MACE-MPA-0 (machine-learned potential) gives O6 Pb2 Sn1 Ti1 (space group Pmm2, #25) (under biaxial strain of +1.5% in the (010) plane) an E$_{strained}$ − E$_{unstrained}$ of 3.163 meV atom⁻¹ and a mean in-plane stress σ$_{∥}$ (positive = tensile) of 2.346 GPa.

revPBE+D3(BJ) predicts that wurtzite beryllium monoxide (under biaxial strain of +0.8% in the (10$\bar{1}$0) plane) has an E$_{strained}$ − E$_{unstrained}$ of 2.269 meV atom⁻¹ and a mean in-plane stress σ$_{∥}$ (positive = tensile) of 5.809 GPa.

PBE+D3(BJ)+SOC gives cubic strontium difluoride (space group Fm$\bar{3}$m, #225) (under biaxial strain of -2% in the (110) plane) an E$_{strained}$ − E$_{unstrained}$ of 5.438 meV atom⁻¹ and a mean in-plane stress σ$_{∥}$ (positive = tensile) of -2.752 GPa.

DFT-PBEsol predicts that Al1 Ga1 In2 Se6 (space group R3, #146) (+2.25% [0001] uniaxial strain, lateral dimensions fixed) has an E$_{strained}$ − E$_{unstrained}$ of 3.712 meV atom⁻¹ and an axial stress under uniaxial loading (tensile positive) of 2.334 GPa.